| Crystal | System | Functional | Remark | a_iso(¹¹⁵In) [MHz] | Smallest-magnitude principal value of the ¹¹⁵In hyperfine tensor [MHz] | ¹¹⁵In HFCC (intermediate-magnitude principal component) [MHz] | Principal ¹¹⁵In hyperfine coupling constant of greatest magnitude [MHz] |
|---|---|---|---|---|---|---|---|
| low-density amorphous structure of InGaZnO₄ at 5.24 grams per cubic centimetre | In atom (neighbours O at 2.14, 2.15, 2.18, 2.33 and 2.54 Å; nearest metal Zn at 2.99 Å; 2.01 Å from the defect) with the most spin in its sphere at an O vacancy (charge +1; the missing O was bonded to 2 In and 1 Zn; nearest metals In at 2.0 Å, In at 2.0 Å, Zn at 2.2 Å, Zn at 3.1 Å and Ga at 3.1 Å) | DFT (r2SCAN) | not checked against measurements; a learned potential made the glass; this method's Ga and In couplings were 30 to 70% too small in two measured radicals; the isotropic part lacks core polarization; this form is never the stable one in HSE06 | 3188 | 3127 | 3128 | 3310 |